First-principles data

AlB7As8 (space group No. 42) was studied in PBE+D3(BJ) (remark: doubtful: the gap is so narrow that the bands may be inverted), where its electron effective mass equals 0.27 m_e.